Simulation summary

At the PET-MAD-S 1.6 (machine-learned potential) level, RuCu3Al8 (space group C222) (+1% biaxial strain in the (010) plane) shows an energy relative to the unstrained structure of 1.509 meV per atom and an average in-plane stress (σ_xx + σ_yy)/2 (tensile > 0) of 1.606 GPa.
At the DFT-LDA level, Ba2CuS3 (space group P-6) shows a net magnetic moment μ of 0.00 Bohr magnetons per atom.